When RuF₃* dissociation to RuF₂* + F* at the (0001) surface of ruthenium is calculated with rev-vdW-DF2, the TS Ru···F distance (bond cleavage) is 2.99 angstrom, the modulus of the imaginary harmonic frequency of the transition structure on a rigid slab is 98 cm⁻¹, the q_Bader(ads) at the TS is -0.94 e and the zero-point energy correction to the forward activation energy is -0.03 eV.